Calculated properties

At the r2SCAN+rVV10 level, the reaction Si-Si + HCl → Si-Cl + H-Si of one molecule with one Si-Si bond in amorphous Si$_{44}$O$_{66}$ (SiOₓ, x = 1.5) (at one 2.37 Å bond picked as typical, with the attacked Si bonded to 3 O and 1 Si, and the leaving Si to 2 O and 2 Si at angles of 99°, 109° and 117° to the bond, before the molecule comes) (remark: the glass is a bond-switching model) shows a QTAIM charge of the attacked Si center of 2.30 e and an AIM charge on the departing silicon atom of 1.96 e. At the HSE06 on r2SCAN+rVV10 geometries level, Ga-doped antipolar orthorhombic Pbca ZrO$_2$ with 6.25% Ga on the cation sites and 1.56% charge-compensating O vacancies on the O sites (coherent with the (111) plane of the polar phase at +3% biaxial strain, in its own most stable orientation, one SQS supercell (Zr$_{30}$Ga$_2$O$_{63}$)) (remark: not checked against measurements; the polar phase is strongly distorted) shows a highest occupied state relative to that of the polar Pca2_1 film (anion alignment) of -0.03 eV and a CBM position referenced to the CBM of the polar Pca21 film, using anion alignment of 0.06 eV. According to HSE, the (Sr$_{Hf}$ + Ta$_{Hf}$) complex in ferroelectric orthorhombic HfO$_2$ (charge 0, spin 1/2, about C1 symmetry, nucleus: Sr with 8 O at 2.31 to 3.05 Å, part of the defect, 2.32 Å from the atom with the most spin) (remark: this charge is never the stable one; the electron may be partly the host's own; the isotropic part lacks core polarization) has a principal HFCC A(⁸⁷Sr), smallest in magnitude of -12.2 MHz, a ⁸⁷Sr hyperfine principal value A$_2$ (ordered by magnitude) of -12.3 MHz and a principal HFCC A(⁸⁷Sr), greatest in magnitude of -33.6 MHz. According to r²SCAN, near-interfacial V_O defect with one H atom added, a-HfO$_2$ on a-SiO$_2$ (2.7 Å into the a-HfO$_2$ from interface 1) (remark: one site in one model; a metastable level in HSE06; the glass itself may hold the carrier; the same calculation in HSE06 missed its lab check) has a (+1/0) charge transition level above the VBM of amorphous HfO$_2$ of 4.25 eV. According to DD-r2SCAN, the (Hf$_{Al}$ + H$_{i}$) complex in alpha-Al$_2$O$_3$ (ground-state structure at each charge state q) (remark: not checked against measurements) has a relaxation volume in charge state 0 of 12.7 Å3, a biaxial strain coefficient of the formation energy, (001) plane, tensile strain positive, charge state q = 0 of -460 meV/% and a strain derivative of the defect formation energy under uniaxial tension along [100], charge state 0 of -162 meV/%. At the PBEsol ΔSCF on r2SCAN+rVV10 geometries level, a surface W atom (bonded to 10 W, and to 2 C and Co of the adsorbate; 0.1 Å below the adsorbate-free surface's top heavy atom; one of 2 alike) beside the adsorbed product of the step CCTBA → CO* + C11H10Co2O5* (CCTBA dissociates at its Co-C bond) on pristine tungsten (110) substrate (surface coverage 0.88 nm⁻²) (remark: its lab check passed, but had no case like this; the product may have lower forms) shows a W 4f7/2 BE (vs. E$_F$, one-point calibration to experiment) of 31.25 eV and a W 4f7/2 relative binding energy (substrate line set to zero) of -0.15 eV. At the HSE06 on r2SCAN+rVV10 geometries level, Pr-doped antipolar orthorhombic Pbca ZrO$_2$ with 12.5% Pr on the cation sites and 3.12% charge-compensating O vacancies on the O sites (σ = 0, single SQS configuration, Zr$_{28}$Pr$_4$O$_{62}$) (remark: not checked against measurements; the polar phase is strongly distorted; 4f levels left out) shows a highest occupied state relative to that of the ferroelectric Pca2_1 phase (anion alignment) of -0.06 eV and an E$_{CBM}$ − E$_{CBM}$(polar Pca21 phase), aligned at the anions of -0.06 eV. At the r2SCAN-D4//ωB97X-D3(BJ) level, the product complex of the gas-phase reaction Hf(CH3O)(MeCp)2(CH3) + SiH(NH2)3 → HfH(MeCp)2(CH3) + Si(NH2)3(OCH3) (singlet; second reactant: a molecular model of a hydride on nitride; surface modeled: silicon nitride) (remark: not checked against measurements) shows a H(298 K) − ΣH(free reactants, 298 K) of 4.0 kJ mol⁻¹.